The point defect Si_Ga in copper manganese gallium selenide Cu₂MnGaSe₄ (space group I4̄2m, tetragonal) (sublattice concentration 1/4) was studied in HSE06 hybrid DFT, where its total magnetic moment per cell equals 17 μB and its highest spin moment of any atom equals 4.357 μB.

Within MACE-MPA-0 (machine-learned potential), the yttrium cobalt copper sulfide Y₈CoCu₃S₄ (space group Cm, monoclinic) is found to have a bulk modulus of 79 GPa.

BeGeSb₂ (space group I4̄2d, tetragonal) was studied in HSE06 hybrid DFT, where its electron effective mass equals 0.26 m_0.

ordered CuI₂Br₀.₅Cl₀.₅ (space group Pm, monoclinic) was studied in r2SCAN meta-GGA, where its hole effective mass (harmonic mean over directions) equals 1.550 m_0, its G_H equals 9.36 GPa, its Hill Young's modulus E_H equals 23.94 GPa, its mixing energy relative to CuI₂Br and CuI₂Cl in the P21/m structure equals 1.877 meV atom⁻¹, its Hill-averaged Poisson ratio equals 0.278 and its longitudinal sound velocity v_l (polycrystalline) equals 2.491 km/s.

RhAsP (space group P2₁/c, monoclinic) was studied in GGA-PBEsol, where its calculated smallest direct gap equals 0.542 eV.

Within HSE06 hybrid DFT, a neutral La vacancy (site 4 of 5) in MgLa12In3 (space group P4/mmm) (32-atom cell, from the pure elements) (remark: doubtful: it includes the strain energy of another functional's geometry) is found to have a ΔE_f of 1.3 eV.

The point defect V_Pt⁰ (next to 4 Pt, 7 Zn and 1 Zr) in Zr-Pt-Zn compound ZrPt₆Zn₅ (space group C2/m, monoclinic) (supercell size: 36 atoms, reference: pure elements) was studied in PET-MAD-S 1.6 (machine-learned potential), where its ΔE_f equals 1.7 eV.

A neutral Co-on-Hf antisite in HfIrCoAl (space group F-43m) (32-atom cell, from the pure elements) was studied in r2SCAN meta-GGA, where its ΔE_f equals 2.4 eV.

Within HSE06 hybrid DFT, a slab cut parallel to the (010) plane of Lu-Ni compound LuNi (approximately 8 Å thick, with Sc on the outermost Lu sites) (remark: doubtful: this k-mesh is coarse for a metal) is found to have a work function φ of 3.7 eV.

S substituting for O (site 3 of 6) in BaV3O8 (space group P21/m) (1 in 32) was studied in HSE06 hybrid DFT, where its substitutional energy equals 3.8 eV.

Within r2SCAN meta-GGA, the point defect Fe_Ir in Ba-Ir-In compound BaIr₂In₉ (space group P6/mmm, hexagonal) (sublattice concentration 1/4) is found to have an a-axis lattice constant of 8.896 Å, a c-axis length of 4.295 Å, an average nearest-neighbor distance at the 9-coordinate dopant site of 2.734 Å and a per-atom volume change ΔV/V_0 of -1.260 %.

Within r2SCAN meta-GGA, the (100) surface of SrPdAuSn2 (space group P4/nmm) (4.7 Å film) is found to have a work function φ of 3.6 eV.

A slab cut parallel to the (001) plane of Rh-Ni compound Rh₂Ni₃ (roughly 13 Å in thickness, corresponding to a {110} face of the cubic parent) was studied in HSE06 hybrid DFT, where its near-Fermi-level density of states (DOS, window half-width ≈ 0.2 eV) equals 0.361 states/eV per atom, its DOS spin polarization near E_F equals -29.59 % and its highest spin moment of any atom equals 1.244 μB.

A free-standing 2D crystal of SnZrS₃Se (space group Cm, monoclinic) (1L nanosheet) was studied in HSE06+D3, where its calculated energy band gap equals 0.9 eV.

The (100) facet of Y-Pd-Cu compound Y₂Pd₂Cu₃ (space group C2/m, monoclinic) (film 8.9 angstroms in thickness) was studied in DFT-LDA, where its near-Fermi-level density of states (DOS, window half-width ≈ 0.2 eV) equals 0.533 states/eV per atom.

Within r2SCAN+rVV10, the point defect Ta_Cd in CdSiP₂ (cadmium silicon phosphide) (space group I4̄2d, tetragonal) (sublattice concentration 1/10) is found to have a total magnetic moment per cell of 1 μB and a highest spin moment of any atom of 0.432 μB.

A slab cut parallel to the (100) plane of La-Pt-Au-Al compound LaPtAuAl₂ (~9 Å thick, indexed on the ordered crystal's axes, outermost Al replaced by Mg) was studied in r2SCAN meta-GGA, where its near-Fermi-level density of states (DOS, window half-width ≈ 0.2 eV) equals 0.618 states/eV per atom.

The point defect Ag_Li in LiMnO₂ (lithium manganese(III) oxide) (space group Fddd, orthorhombic) (sublattice concentration 1/8) was studied in HSE06 hybrid DFT, where its calculated largest energy gap near the Fermi level equals 2.275 eV, its calculated HOMO-LUMO energy gap ΔE_HL equals 2.275 eV, its total magnetic moment per cell equals 0.000 μB and its highest spin moment of any atom equals 3.482 μB.

Within r2SCAN meta-GGA, the (100) facet of silver copper indium selenide AgCuIn₂Se₄ (space group I4̄2m, tetragonal) (film 14.8 angstroms in thickness) is found to have an avg. NN distance r_NN of 2.471 Å, a height difference between the highest and lowest nuclei in the film of 15.44 Å and a minimum nearest-neighbour distance of 2.342 Å.

The point defect Si_Al (site 2 of 3) in ordered Ga₀.₆₂₅Al₀.₃₇₅Sb (space group Cm, monoclinic) (sublattice concentration 1/6) was studied in r2SCAN meta-GGA, where its a-axis lattice constant equals 15.12 Å, its b-axis length equals 8.726 Å, its c-axis length equals 7.523 Å, its average nearest-neighbor distance at the 4-coordinate dopant site equals 2.650 Å and its per-atom volume change ΔV/V_0 equals 0.434 %.

Within HSE06 hybrid DFT, an ordered In₀.₄Ga₀.₂Al₀.₄As(010) slab (space group Imm2, orthorhombic) (film 6.2 angstroms in thickness) is found to have an electron affinity χ of 4.7 eV.

Within rVV10, a free-standing 2D crystal of lithium uranium bromide Li₂UBr₆ (space group P3̄1c, trigonal) (1L nanosheet) (remark: not the ground state; doubtful) is found to have a cleavage energy of 0.2 J/m².

Within r2SCAN+rVV10, the silver scandium aluminum oxide Ag₃ScAl₂O₆ (space group C2/m, monoclinic) (remark: doubtful) is found to have a hole effective mass (harmonic mean over directions) of 2.348 m_0.

Within GGA-PBEsol, Bi₂Hg₁₃Se₉Te₆ (space group P1, triclinic) (dopants far apart) (remark: doubtful) is found to have a pair binding energy (negative = bound) of 0.093 eV.